Calculated properties

r2SCAN+D4 predicts that Ca2MgO3 (001) in Immm, orthorhombic (4.9 Å slab) has a surface formation energy of 1.82 J/m2.